Computed values

According to LDA, Pt$_2$P in Fm$\bar{3}$m has a ΔE$_f$ of -0.23 eV/atom. According to SevenNet-0 (machine-learned potential), Y3InN4 in R-3m has a ΔE$_f$ of -1.23 eV/atom. Experiment gives BiSe (P-3m1) a formation enthalpy of -46.1 kJ/mol (298.15 K). According to r2SCAN+D4, bismuth monoselenide (BiSe) in P2$_1$/c (remark: doubtful: it includes the strain energy of another functional's geometry) has a ΔE$_f$ of -0.21 eV/atom. At the PW91 level, Sr$_2$TaSnO$_6$ in P4/mmm (remark: doubtful: it includes the strain energy of another functional's geometry) shows a ΔE$_f$ of -2.61 eV/atom.